Calculated properties

r²SCAN+rVV10 predicts that an O vacancy near the interface of amorphous Al2O3 on SnO(001) (2.7 Å into the SnO from interface 1, total charge +2, reaction: H in the O vacancy + H on a nearby anion → the vacancy + H2) (remark: one path at one site in one model; more than one step, with one saddle converged; only H's modes are counted, with one too many at the saddle; not checked against measurements) has a zero-point energy contribution to the forward reaction barrier for hydrogen (¹H) of -0.099 eV, a zero-point correction to the forward migration or reaction barrier for ²H of -0.070 eV, a zero-point correction to the reverse barrier with hydrogen of -0.003 eV, a ΔZPE‡_rev (D) of -0.002 eV, a ΔE_ZPE (reaction, H) of -0.096 eV and a reaction-energy shift from zero-point motion for ²H of -0.068 eV.
r2SCAN meta-GGA gives near-interfacial V_O in Si₀.₅Ge₀.₅(001)/SiO₂/HfO₂ (Si₀.₅Ge₀.₅ pseudomorphic to Si) (0.3 Å into the Si0.5Ge0.5 from interface 1, the upper (001) face of Si0.5Ge0.5 against SiO2, total charge +1, reaction: Si-H-Si → Si-Si + H on a nearby anion) (remark: one path at one site in one model; the products have a lower arrangement; only H's modes are counted; not checked against measurements) a zero-point energy contribution to the forward reaction barrier for hydrogen (¹H) of -0.041 eV, a zero-point correction to the forward migration or reaction barrier for ²H of -0.029 eV, a zero-point correction to the reverse barrier with hydrogen of -0.166 eV, a ΔZPE‡_rev (D) of -0.117 eV, a ΔE_ZPE (reaction, H) of 0.125 eV and a reaction-energy shift from zero-point motion for ²H of 0.088 eV.
r2SCAN meta-GGA gives an O vacancy near the interface of SiO2 on Si(001) (model 3) (0.1 Å into the amorphous SiO2 from interface 1, total charge 0, reaction: Si-Si + H2O → Si-OH + H-Si) (remark: one path at one site in one model; only H's modes are counted; not checked against measurements) a zero-point energy contribution to the forward reaction barrier for hydrogen (¹H) of -0.145 eV, a zero-point correction to the forward migration or reaction barrier for ²H of -0.103 eV, a zero-point correction to the reverse barrier with hydrogen of -0.053 eV, a ΔZPE‡_rev (D) of -0.038 eV, a ΔE_ZPE (reaction, H) of -0.092 eV and a reaction-energy shift from zero-point motion for ²H of -0.065 eV.
r2SCAN meta-GGA gives an O vacancy near the interface of SiO2 on the polar faces of 4H-SiC (2.6 Å into the amorphous SiO2 from interface 2, the C face, (000-1), of 4H-SiC against SiO2, total charge 0, reaction: Si-Si + H2O → Si-OH + H-Si) (remark: one path at one site in one model; the top is that of the reactants' approach, before the bond breaks; the reactants have a lower arrangement; the bond breaks after this top; only H's modes are counted, with one too many at the saddle; not checked against measurements) a zero-point energy contribution to the forward reaction barrier for hydrogen (¹H) of -0.008 eV, a zero-point correction to the forward migration or reaction barrier for ²H of -0.005 eV, a zero-point correction to the reverse barrier with hydrogen of 0.056 eV, a ΔZPE‡_rev (D) of 0.040 eV, a ΔE_ZPE (reaction, H) of -0.064 eV and a reaction-energy shift from zero-point motion for ²H of -0.045 eV.
rev-vdW-DF2 predicts that the reaction Ni(CH2CHCH2)(Cp)* → Ni(CH2CHCH)(Cp)* + H* on Ni/Si-terminated NiSi(111) precovered with 2.6 Si per nm² (surface cell area 1.16 nm²) has a ΔZPE‡ (forward) of -0.14 eV.
r2SCAN meta-GGA gives a Si₂Ge≡Ge• centre near the SiO₂/relaxed Si₀.₂₅Ge₀.₇₅(001) interface (0.9 Å into the Si0.25Ge0.75 from interface 1, total charge 0, reaction: Ge-H → bare Ge + H on a nearby anion) (remark: one path at one site in one model; only H's modes are counted; the same calculation in HSE06 missed its lab check) a zero-point energy contribution to the forward reaction barrier for hydrogen (¹H) of -0.073 eV, a zero-point correction to the forward migration or reaction barrier for ²H of -0.051 eV, a zero-point correction to the reverse barrier with hydrogen of -0.154 eV, a ΔZPE‡_rev (D) of -0.109 eV, a ΔE_ZPE (reaction, H) of 0.082 eV and a reaction-energy shift from zero-point motion for ²H of 0.058 eV.
r2SCAN meta-GGA gives a regular Si-O bond near the interface of Si₄O₅N₂ on Si(001) (1.4 Å into the amorphous Si4O5N2 from interface 1, total charge 0, reaction: among the atoms of Si-O + H2, a step that breaks H-H and forms Si-H and O-H) (remark: one path at one site in one model; a more direct path may be much lower; the products have a lower arrangement; only H's modes are counted; not checked against measurements) a zero-point energy contribution to the forward reaction barrier for hydrogen (¹H) of 0.098 eV, a zero-point correction to the forward migration or reaction barrier for ²H of 0.069 eV, a zero-point correction to the reverse barrier with hydrogen of -0.135 eV, a ΔZPE‡_rev (D) of -0.096 eV, a ΔE_ZPE (reaction, H) of 0.233 eV and a reaction-energy shift from zero-point motion for ²H of 0.165 eV.
r2SCAN meta-GGA gives an O vacancy near the interface of monoclinic HfO2(001) on amorphous SiO2 (0.6 Å into the amorphous SiO2 from interface 1, total charge +2, reaction: H in the O vacancy + H on a nearby anion → the vacancy + H2) (remark: one path at one site in one model; only H's modes are counted, with one too many at the saddle; not checked against measurements) a zero-point energy contribution to the forward reaction barrier for hydrogen (¹H) of -0.043 eV, a zero-point correction to the forward migration or reaction barrier for ²H of -0.030 eV, a zero-point correction to the reverse barrier with hydrogen of 0.113 eV, a ΔZPE‡_rev (D) of 0.080 eV, a ΔE_ZPE (reaction, H) of -0.156 eV and a reaction-energy shift from zero-point motion for ²H of -0.110 eV.
r2SCAN meta-GGA predicts that a •As≡Ga3 center near the interface of HfO₂ on GaAs(110) (1.2 Å into the GaAs from interface 2, the lower (110) face of GaAs against HfO2, total charge 0, reaction: among the atoms of As• + HCl, a step that breaks As-H, Hf-Cl and Hf-Cl and forms As-Cl, Hf-H and Hf-H) (remark: one path at one site in one model; a more direct path may be much lower; only H's modes are counted, with one too many at the saddle; not checked against measurements) has a zero-point energy contribution to the forward reaction barrier for hydrogen (¹H) of -0.064 eV, a zero-point correction to the forward migration or reaction barrier for ²H of -0.045 eV, a zero-point correction to the reverse barrier with hydrogen of -0.046 eV, a ΔZPE‡_rev (D) of -0.033 eV, a ΔE_ZPE (reaction, H) of -0.018 eV and a reaction-energy shift from zero-point motion for ²H of -0.013 eV.
r²SCAN+rVV10 predicts that V_O near the a-SiO₂/1L-MoS₂ interface (4.5 Å into the amorphous SiO2 from interface 1, total charge 0, reaction: Si-Si + a free H atom → Si• + H-Si, or a bridge of H) (remark: one path at one site in one model; may include a change elsewhere in the stack; the start was held apart, and is no minimum; a doubtful saddle; no saddle lies above both ends; only H's modes are counted; not checked against measurements) has a zero-point energy contribution to the forward reaction barrier for hydrogen (¹H) of 0.000 eV, a zero-point correction to the forward migration or reaction barrier for ²H of 0.000 eV, a zero-point correction to the reverse barrier with hydrogen of -0.182 eV, a ΔZPE‡_rev (D) of -0.129 eV, a ΔE_ZPE (reaction, H) of 0.182 eV and a reaction-energy shift from zero-point motion for ²H of 0.129 eV.
r2SCAN meta-GGA predicts that the •Si≡Si3 defect near the HfO₂/Si(001) interface (0.7 Å into the Si from interface 2, the lower (001) face of Si against HfO2, total charge 0, reaction: Si-H + NH3 → Si-NH2 + H2) (remark: one path at one site in one model; an end point may not be fully relaxed; more than one step, with one saddle converged; the products have a lower arrangement; only H's modes are counted; not checked against measurements) has a zero-point energy contribution to the forward reaction barrier for hydrogen (¹H) of -0.061 eV, a zero-point correction to the forward migration or reaction barrier for ²H of -0.043 eV, a zero-point correction to the reverse barrier with hydrogen of 0.081 eV, a ΔZPE‡_rev (D) of 0.057 eV, a ΔE_ZPE (reaction, H) of -0.142 eV and a reaction-energy shift from zero-point motion for ²H of -0.101 eV.
r²SCAN+rVV10 gives an O dangling bond (backed by one Hf) near the interface of amorphous HfO₂ on monolayer MoS₂ (1.4 Å into the amorphous HfO2 from interface 1, total charge 0, reaction: O-H + H′2 → O-H′ + HH′) (remark: one path at one site in one model; more than one step, with one saddle converged; only H's modes are counted; not checked against measurements) a zero-point energy contribution to the forward reaction barrier for hydrogen (¹H) of -0.120 eV, a zero-point correction to the forward migration or reaction barrier for ²H of -0.085 eV, a zero-point correction to the reverse barrier with hydrogen of -0.119 eV, a ΔZPE‡_rev (D) of -0.084 eV, a ΔE_ZPE (reaction, H) of -0.001 eV and a reaction-energy shift from zero-point motion for ²H of -0.001 eV.
r2SCAN meta-GGA gives a-La₂O₃/a-SiO₂ interface with a nearby oxygen vacancy (0.3 Å into the amorphous SiO2 from interface 1, total charge 0, reaction: the O vacancy + H2 → 2 H on its cations) (remark: one path at one site in one model; the H2 is bound to the site; the start is hardly a minimum; only H's modes are counted, with one too many at the saddle; not checked against measurements) a zero-point energy contribution to the forward reaction barrier for hydrogen (¹H) of -0.013 eV, a zero-point correction to the forward migration or reaction barrier for ²H of -0.009 eV, a zero-point correction to the reverse barrier with hydrogen of -0.006 eV, a ΔZPE‡_rev (D) of -0.004 eV, a ΔE_ZPE (reaction, H) of -0.007 eV and a reaction-energy shift from zero-point motion for ²H of -0.005 eV.
r2SCAN meta-GGA gives an O dangling bond (backbond to one Si) near the SiO₂/strained-Si₀.₅Ge₀.₅(001) interface, Si₀.₅Ge₀.₅ strained to Si (5.3 Å into the amorphous SiO2 from interface 1, total charge 0, reaction: O-H + H′2 → O-H′ + HH′) (remark: one path at one site in one model; the reactants have a lower arrangement; the products have a lower arrangement; only H's modes are counted; the same calculation in HSE06 missed its lab check) a zero-point energy contribution to the forward reaction barrier for hydrogen (¹H) of -0.061 eV, a zero-point correction to the forward migration or reaction barrier for ²H of -0.043 eV, a zero-point correction to the reverse barrier with hydrogen of -0.033 eV, a ΔZPE‡_rev (D) of -0.024 eV, a ΔE_ZPE (reaction, H) of -0.028 eV and a reaction-energy shift from zero-point motion for ²H of -0.020 eV.
r2SCAN meta-GGA predicts that germanium dangling bond with two Ge neighbors and one O neighbor, near the interface between Ge(001) and HfO₂ (0.4 Å into the Ge from interface 2, the lower (001) face of Ge against HfO2, total charge 0, reaction: Ge-H → bare Ge + H on a nearby anion) (remark: one path at one site in one model; only H's modes are counted; not checked against measurements) has a zero-point energy contribution to the forward reaction barrier for hydrogen (¹H) of -0.088 eV, a zero-point correction to the forward migration or reaction barrier for ²H of -0.062 eV, a zero-point correction to the reverse barrier with hydrogen of -0.172 eV, a ΔZPE‡_rev (D) of -0.121 eV, a ΔE_ZPE (reaction, H) of 0.084 eV and a reaction-energy shift from zero-point motion for ²H of 0.059 eV.